Computed values

compound & symmetry & case & functional & remark & ω_max(Γ) [cm⁻¹] \\
\hline
Ta2GaSi & R3m & - & PET-OMAD-S (machine-learned potential) & doubtful: it relaxed to a cell whose proportions differ from the given one's by over 8%; without LO-TO splitting & 458 \\
Co2AlSi2 & P-3m1, #164 & +1.5% isotropic strain within the (10-10) plane & r2SCAN & without LO-TO splitting & 418 \\
PdNiSn4 & P4/mmm & at 6 GPa & HSE06 & without LO-TO splitting & 198 \\
B2PAs & I-42d, #122 & - & PBEsol & without LO-TO splitting & 790 \\
MgHg2Zn3Te6 & P3m1, #156 & - & r2SCAN & without LO-TO splitting & 275 \\
CsCl-type LiPd & Pm-3m, #221 & +3% (111) biaxial strain, out-of-plane dimension fixed & LDA & without LO-TO splitting & 402 \\
GaSbO4 & F-43m, #216 & - & r2SCAN+D3(BJ) & without LO-TO splitting & 1019 \\
SiSn & P-6m2, #187 & at a pressure of 2 GPa & PBEsol & without LO-TO splitting & 453 \\
L12 AuPd3 & - & - & HISS & without LO-TO splitting & 202 \\
Cs2SrCaBr6 & Fm-3m, #225 & - & PET-MAD-S 1.6 (machine-learned potential) & without LO-TO splitting & 209 \\
MnBeZn2O4 & I-42m, #121 & in the unit cell of MgBeZn2O4 & PBEsol & without LO-TO splitting & 680 \\
BiGaAlAs3 & C222_1, #20 & - & MACE-MPA-0 (machine-learned potential) & without LO-TO splitting & 296 \\